Crystal; Symmetry; System; Functional; Electron work function [eV]
AlHf2Si2(121) surface; Immm, no. 71; -; r²SCAN; 3.87
In2Ag3(01-11) surface; P-3m1, no. 164; -; r²SCAN; 4.01
VCr2C2; Cmcm; (001) surface, no spin; r2SCAN+rVV10; 3.95
Y2Zn5Si; P21/m; (001) surface; r2SCAN+rVV10; 3.89